Simulation summary

- CsCuS6 [P-1]: r2SCAN+rVV10 me* (10° from [01−1]) 0.62 m₀, me* (10° from [1−1−1]) 1.4 m₀, effective electron mass at 22° to the a direction 2.2 m₀
- Rb3Sm2YTe6 [C2/m]: r2SCAN+rVV10 me* along a 0.43 m₀, electron effective mass along the b axis 0.43 m₀, out-of-plane (⊥ ab) electron effective mass m* 0.72 m₀
- KSbTe2S6 [R3]: r2SCAN+rVV10 ab-plane effective electron mass 0.54 m₀, electron effective mass along c 0.47 m₀
- Sr2GaIrO6 [P21/c]: DFT-r2SCAN me* (9° from c*) 2.1 m₀, effective electron mass at 9° to the a direction 2.8 m₀, electron effective mass along the b axis 3.1 m₀
- C12H15FN2O4 [C2]: r2SCAN+rVV10 electron effective mass along c 4.4 m₀, electron effective mass along the b axis 43 m₀
- NaAg2LuF8 [I422]: DFT-r2SCAN electron effective mass along c 29 m₀
- GeVSe3 [P-1]: r2SCAN+rVV10 me* (17° from c*) 2.4 m₀, effective electron mass at 15° to the a direction 20 m₀, effective mass of electrons at an angle of 26° to the crystallographic b axis 26 m₀
- Ca2FeO3Cl [P4/nmm]: r2SCAN+U ab-plane effective electron mass 13 m₀
- Cs2SiTeSeS [C2/m]: r2SCAN+rVV10 me* (15° from [101]) 0.92 m₀, me* (7° from [10−1]) 1.8 m₀, electron effective mass along the b axis 2.2 m₀
- CaRhRuO6 [P-31c]: DFT-r2SCAN ab-plane effective electron mass 1.5 m₀, electron effective mass along c 28 m₀
- LiAcSbH [P3m1]: DFT-r2SCAN ab-plane effective electron mass 0.29 m₀, electron effective mass along c 0.55 m₀
- C4H2ClF6N3O [P-1]: r2SCAN+rVV10 me* (21° from [1−11]) 2.8 m₀, me* (30° from [11−1]) 4.5 m₀
- Tl2TbScTe4 [P2/m]: r2SCAN+rVV10 me* along a 0.51 m₀, electron effective mass along the b axis 0.64 m₀, out-of-plane (⊥ ab) electron effective mass m* 24 m₀
- Na4CuPoO6 [C2/c]: DFT-r2SCAN me* (6° from [101]) 0.56 m₀, effective electron mass at 23° to the a direction 0.85 m₀, electron effective mass along the b axis 0.92 m₀
- Cs2GeOSeS [C2/m]: r2SCAN+rVV10 effective electron mass at 8° to the c direction 0.30 m₀, effective electron mass at 8° to the a* axis 0.52 m₀, electron effective mass along the b axis 0.81 m₀
- C10H18O6 [P2_1/c]: r2SCAN+rVV10 effective electron mass at 9° to the c direction 0.82 m₀, electron effective mass along the b axis 0.96 m₀, effective electron mass at 9° to the a* axis 1.6 m₀
- C12H12Cu3N8 [P-1]: r2SCAN+rVV10 me* (19° from c*) 37 m₀
- BaAg2GeSe3S [Cm]: r2SCAN+rVV10 electron effective mass along the b axis 0.16 m₀, me* (3° from c*) 0.17 m₀, effective electron mass at 3° to the a direction 0.28 m₀
- In2SnTe4 [I-4]: r2SCAN+rVV10 ab-plane effective electron mass 0.39 m₀, electron effective mass along c 0.22 m₀
- C4H20MnN2O10S2 [P-1]: r2SCAN+U+rVV10 effective electron mass at 15° to the a direction 0.98 m₀, effective electron mass at 14° to the c direction 2.2 m₀, me* at 11° from the (010) plane normal 5.0 m₀
- benitoite-type KMgP3O9: DFT-r2SCAN ab-plane effective electron mass 0.52 m₀, electron effective mass along c 0.58 m₀
- Sr2PoO4 [Pbam]: DFT-r2SCAN electron effective mass along c 0.27 m₀, me* along a 1.6 m₀, electron effective mass along the b axis 10 m₀
- K2Cu2USe4 [C2/m]: r2SCAN+rVV10 electron effective mass along the b axis 4.0 m₀, [10−1]-direction electron mass 46 m₀
- MgV4S8 [P-1]: DFT-r2SCAN me* at 18° from the (010) plane normal 2.6 m₀, me* (25° from [101]) 6.1 m₀, effective electron mass at 21° to the c direction 20 m₀
- CsMgRhCl6 [P312]: r2SCAN+rVV10 ab-plane effective electron mass 8.9 m₀, electron effective mass along c 14 m₀
- Mn3Nb6O11 [P-3m1]: r2SCAN+U ab-plane effective electron mass 1.5 m₀, electron effective mass along c 1.7 m₀
- Cs(NH3)OH [C2/m]: r2SCAN+rVV10 effective electron mass at 16° to the c direction 0.39 m₀, effective electron mass at 16° to the a* axis 0.45 m₀, electron effective mass along the b axis 0.52 m₀
- wolframite-type MnReO4 [P2/c]: r2SCAN+U me* (20° from [101]) 2.1 m₀, electron effective mass along the b axis 3.5 m₀, effective electron mass at 21° to the a direction 4.5 m₀
- Al2SnTe [I-42d]: r2SCAN+rVV10 ab-plane effective electron mass 0.47 m₀, electron effective mass along c 0.33 m₀
- tetragonal bismuth cobaltite: r2SCAN+U ab-plane effective electron mass 6.7 m₀, electron effective mass along c 2.0 m₀
- CsRb3W2S8 [P-3m1]: r2SCAN+rVV10 ab-plane effective electron mass 1.6 m₀, electron effective mass along c 3.0 m₀
- CsCuHgF6 [Imma]: DFT-r2SCAN me* along a 1.1 m₀, electron effective mass along the b axis 29 m₀, electron effective mass along c 33 m₀